oxidative attack by H2O2 on the Si–H bond of Si(OH)F2-H in water, with 3 extra water molecules treated explicitly, 1 mol L⁻¹ etchant, oxidation via a multistep mechanism; LC-ωPBE-D3(BJ)/SMD//B3LYP-D4 (remark: this method missed its lab check; in ωB97M-V/SMD it lies below a neighboring minimum, so is no barrier from that side); ΔG at 25 °C from the separated reactants to the first transition state (Si–O bond formation with hydrogen transfer): 38.7 kJ mol⁻¹
the aqueous cleavage of the Si-O bond of SiF3-OSiF3 (a cluster model of SiO2) by F⁻, 3 further explicit waters, etchant at 1 mol/L, associative path; PBE0-D3(BJ)/SMD//B3LYP-D4 (remark: this method missed its lab check; no saddle was found, so a constrained structure stands in for it); Gibbs free energy of the first transition state (Si-F bond formation) relative to the separated reactants at 25 °C: 34.7 kJ mol⁻¹
aqueous oxidation of the Si-Si bond of SiHF-Si on an edge of a ten-atom cage cut from silicon and capped with H, as on a (100) face (a cluster model of silicon) by peracetic acid, with 3 extra water molecules treated explicitly, 1 mol L⁻¹ etchant, oxidation via a multistep mechanism; LC-ωPBE-D3(BJ)/SMD//B3LYP-D4 (remark: this method missed its lab check; in ωB97M-V/SMD it lies below a neighboring minimum, so is no barrier from that side); ΔG at 25 °C from the separated reactants to the first transition state (Si–O bond formation with hydrogen transfer): 30.9 kJ mol⁻¹
rupture of the silicon-silicon bond in SiH(OSiH3)2-SiH3 (a molecular model of native oxide on Si) on attack by the HF2⁻ ion in water, 3 additional explicit water molecules, 1 M etchant, associative mechanism; ωB97M-V/SMD//B3LYP-D4 (remark: this method missed its lab check; no saddle was found, so a constrained structure stands in for it); ΔG at 25 °C from the separated reactants to the first transition state (Si–F bond formation with hydrogen transfer): 54.9 kJ mol⁻¹; Gibbs energy change from the separated reactants to transition state 2 (Si–Si bond scission) at 25 °C: 53.2 kJ mol⁻¹
Si-Ge bond oxidation in an aqueous medium with H2O2 as the oxidizing agent (SiGe represented by a SiH2(OH)-Ge(SiH3)3 cluster), with 3 extra water molecules treated explicitly, 1 mol L⁻¹ etchant, oxidation via a multistep mechanism; ωB97M-V/SMD//B3LYP-D4 (remark: this method missed its lab check; in ωB97M-V/SMD it lies below a neighboring minimum, so is no barrier from that side); ΔG at 25 °C from the separated reactants to the first transition state (Si–O bond formation with hydrogen transfer): 70.1 kJ mol⁻¹; ΔG(TS2, 2 H transfers) vs. separated reactants at 25 °C: 69.9 kJ mol⁻¹
HF attack on SiH3-OH in water with cleavage of the Si-O bond, 3 additional explicit water molecules, 1 M etchant, associative mechanism; PBE0-D3(BJ)/SMD//B3LYP-D4 (remark: this method missed its lab check; in ωB97M-V/SMD it lies below a neighboring minimum, so is no barrier from that side); Gibbs free energy of the first transition state (Si-F bond formation and 2 H transfers) relative to the separated reactants at 25 °C: 50.1 kJ mol⁻¹; ΔG(TS2, 2 H transfers) vs. separated reactants at 25 °C: 47.2 kJ mol⁻¹
the aqueous cleavage of the Si-Si bond of SiF-Si at a corner of a ten-atom cage cut from silicon and capped with H, as on a (111) face (a cluster model of silicon) by F⁻, 3 further explicit waters, etchant at 1 mol/L, associative path; ωB97M-V/C-PCM//B3LYP-D4 (remark: this method missed its lab check; in ωB97M-V/SMD it lies below a neighboring minimum, so is no barrier from that side); Gibbs free energy of the first transition state (Si-F bond formation) relative to the separated reactants at 25 °C: 35.6 kJ mol⁻¹
the aqueous oxidation of the Si-Si bond of SiF3-SiH3 (a cluster model of silicon) by HO2⁻, 3 further explicit waters, etchant at 1 mol/L, multistep oxidation; DLPNO-CCSD(T)/CBS//B3LYP-D4 plus ωB97M-V/SMD solvation (remark: this method missed its lab check; no saddle was found, so a constrained structure stands in for it); Gibbs free energy of the first transition state (Si-O bond formation) relative to the separated reactants at 25 °C: 31.3 kJ mol⁻¹
aqueous Si(OSiH3)2(OCH3)-OSiH3 + F⁻ reaction (Si–O cleavage, SiO2 cluster model), 3 additional explicit water molecules, 1 M etchant, associative mechanism; ωB97M-V/C-PCM//B3LYP-D4 (remark: this method missed its lab check; in ωB97M-V/SMD it lies below a neighboring minimum, so is no barrier from that side); Gibbs free energy of the first transition state (Si-F bond formation) relative to the separated reactants at 25 °C: 38.3 kJ mol⁻¹
SiH2(OH)-Si(SiH3)2GeH3 + H2O2 reaction in water (Si-Si bond oxidation, SiGe cluster model), with 3 extra water molecules treated explicitly, 1 mol L⁻¹ etchant, oxidation via a multistep mechanism; PBE0-D3(BJ)/SMD//B3LYP-D4 (remark: this method missed its lab check; in ωB97M-V/SMD it lies below a neighboring minimum, so is no barrier from that side); ΔG at 25 °C from the separated reactants to the first transition state (Si–O bond formation with hydrogen transfer): 64.5 kJ mol⁻¹; ΔG‡(TS2, H transfer) measured from the separated reactants at 25 °C: 69.4 kJ mol⁻¹
breaking of the Si-N bond of the SiN_x model cluster Si(NH2)2F-NHSiH3 by the H3PO4/H3O⁺ pair in water, with 3 extra water molecules treated explicitly, 1 mol L⁻¹ preassembled etchant, via an associative pathway; r2SCAN-D4/SMD//B3LYP-D4 (remark: this method missed its lab check; in ωB97M-V/SMD it lies below a neighboring minimum, so is no barrier from that side); Gibbs free energy of the first transition state (Si-O bond formation) relative to the separated reactants at 25 °C: -18.3 kJ mol⁻¹; Gibbs free energy of TS5 (H transfer) relative to the separated reactants at 25 °C: -131.2 kJ mol⁻¹
aqueous cleavage of the Si-F bond of Si(OSiH3)3-F (a cluster model of fluorinated SiO2) by HO2⁻ (keeping its O-O bond), 3 additional explicit water molecules, 1 M etchant, associative mechanism; r2SCAN-D4/SMD//B3LYP-D4 (remark: this method missed its lab check; the vibrations don't confirm a saddle); Gibbs free energy of the first transition state (Si-O bond formation) relative to the separated reactants at 25 °C: 25.4 kJ mol⁻¹
oxidative reaction of the HO2⁻ ion with the Ge–Ge linkage of GeF3–GeH3 (a molecular model of germanium) in aqueous medium, with 3 extra water molecules treated explicitly, 1 mol L⁻¹ etchant, oxidation via a multistep mechanism; ωB97M-V/SMD//B3LYP-D4 (remark: this method missed its lab check; no saddle was found, so a constrained structure stands in for it; in ωB97M-V/SMD it lies below a neighboring minimum, so is no barrier from that side); Gibbs free energy of the first transition state (Ge-O bond formation) relative to the separated reactants at 25 °C: 18.0 kJ mol⁻¹
the aqueous cleavage of the Si-O bond of SiF3-OSi(NH2)3 (a cluster model of silicon oxynitride) by HF2⁻, 3 further explicit waters, etchant at 1 mol/L, associative path; ωB97M-V/SMD//B3LYP-D4 (remark: this method missed its lab check; no saddle was found, so a constrained structure stands in for it); ΔG at 25 °C from the separated reactants to the first transition state (Si–O bond formation with hydrogen transfer): 30.0 kJ mol⁻¹
the aqueous cleavage of the P-O bond of [PH(O)2-OCH2CH3]⁻ by OH⁻, 3 further explicit waters, etchant at 1 mol/L, associative path; PBE0-D3(BJ)/SMD//B3LYP-D4 (remark: this method missed its lab check; in ωB97M-V/SMD it lies below a neighboring minimum, so is no barrier from that side; continuum solvation is poor at so high a charge); Gibbs free energy of the first transition state (P-O bond formation) relative to the separated reactants at 25 °C: 120.1 kJ mol⁻¹; Gibbs free energy of TS2 (P–O bond cleavage with H transfer) relative to the separated reactants at 25 °C: 118.0 kJ mol⁻¹
aqueous cleavage of the Si-O bond of Si(CH3)3-OSi(OH)3 (a cluster model of a silylated oxide or low-k film) by HO2⁻ (keeping its O-O bond), 3 additional explicit water molecules, 1 M etchant, associative mechanism; PBE0-D3(BJ)/SMD//B3LYP-D4 (remark: this method missed its lab check; in ωB97M-V/SMD it lies below a neighboring minimum, so is no barrier from that side); Gibbs free energy of the first transition state (Si-O bond formation) relative to the separated reactants at 25 °C: 58.1 kJ mol⁻¹
Si-Si bond oxidation in an aqueous medium with HO2⁻ as the oxidant (silicon represented by a SiHF2-SiH3 cluster), with 3 extra water molecules treated explicitly, 1 mol L⁻¹ etchant, oxidation via a multistep mechanism; PBE0-D3(BJ)/SMD//B3LYP-D4 (remark: this method missed its lab check; no saddle was found, so a constrained structure stands in for it; in ωB97M-V/SMD it lies below a neighboring minimum, so is no barrier from that side); Gibbs free energy of the first transition state (Si-O bond formation) relative to the separated reactants at 25 °C: 17.6 kJ mol⁻¹
aqueous cleavage of the Si-H bond of Si(OSiH3)(SiH3)2-H (a cluster model of silicon's native oxide) by F⁻, 3 additional explicit water molecules, 1 M etchant, associative mechanism; ωB97M-V/C-PCM//B3LYP-D4 (remark: this method missed its lab check; no saddle was found, so a constrained structure stands in for it); Gibbs free energy of the first transition state (Si-F bond formation) relative to the separated reactants at 25 °C: 48.1 kJ mol⁻¹
the aqueous cleavage of the Si-H bond of SiH(GeH3)F-H (a cluster model of SiGe) by OH⁻, 3 further explicit waters, etchant at 1 mol/L, associative path; ωB97M-V/C-PCM//B3LYP-D4 (remark: this method missed its lab check; no saddle was found, so a constrained structure stands in for it; in ωB97M-V/SMD it lies below a neighboring minimum, so is no barrier from that side); ΔG at 25 °C from the separated reactants to the first transition state (Si–O bond formation with hydrogen transfer): 38.5 kJ mol⁻¹
acid attack by aqueous H3O⁺ on the silicon nitride model cluster Si(NHSiH3)2(NH2)-NHSiH3 with hydrolysis of its Si–N bond, 3 additional explicit water molecules, 1 M etchant, associative mechanism; ωB97M-V/C-PCM//B3LYP-D4 (remark: this method missed its lab check; no saddle was found, so a constrained structure stands in for it); Gibbs free energy of the first transition state (Si-O bond formation) relative to the separated reactants at 25 °C: 14.1 kJ mol⁻¹
aqueous cleavage of the Si-O bond of Si(OH)2-O in the ring Si(OH)2O(SiH2O)3 (a cluster model of SiO2) by acid hydrolysis with H3O⁺, 3 additional explicit water molecules, 1 M etchant, associative mechanism; ωB97M-V/C-PCM//B3LYP-D4 (remark: this method missed its lab check; in ωB97M-V/SMD it lies below a neighboring minimum, so is no barrier from that side; probably too high, as the hydronium must stay beside the bond); Gibbs free energy of the first transition state (Si-O bond formation) relative to the separated reactants at 25 °C: 89.2 kJ mol⁻¹; ΔG‡(TS2, H transfer) measured from the separated reactants at 25 °C: 87.6 kJ mol⁻¹
Si-Si bond oxidation in an aqueous medium with HO2⁻ as the oxidant (silicon represented by a Si(OH)3-SiH2OH cluster), with 3 extra water molecules treated explicitly, 1 mol L⁻¹ etchant, oxidation via a multistep mechanism; DLPNO-CCSD(T)/CBS//B3LYP-D4 plus ωB97M-V/SMD solvation (remark: this method missed its lab check; no saddle was found, so a constrained structure stands in for it); Gibbs free energy of the first transition state (Si-O bond formation) relative to the separated reactants at 25 °C: 15.9 kJ mol⁻¹
SiF3-OGe(OH)3 + F⁻(aq) (Si–O cleavage, SiGe oxide cluster model), 3 additional explicit water molecules, 1 M etchant, associative mechanism; LC-ωPBE-D3(BJ)/SMD//B3LYP-D4 (remark: this method missed its lab check; no saddle was found, so a constrained structure stands in for it; in ωB97M-V/SMD it lies below a neighboring minimum, so is no barrier from that side); Gibbs free energy of the first transition state (Si-F bond formation) relative to the separated reactants at 25 °C: 15.8 kJ mol⁻¹
Si(OH)3–GeH3 + H2O (aqueous Si–Ge cleavage, SiGe cluster model), associative reaction in pure water with 3 more waters included explicitly; r2SCAN-D4/SMD//B3LYP-D4 (remark: this method missed its lab check; in ωB97M-V/SMD it lies below a neighboring minimum, so is no barrier from that side); Gibbs free energy of the first transition state (Si-O bond formation) relative to the separated reactants at 25 °C: 54.1 kJ mol⁻¹; Gibbs energy ΔG of transition state 3 (hydrogen transfer step) with respect to infinitely separated reactants at 25 °C: 27.0 kJ mol⁻¹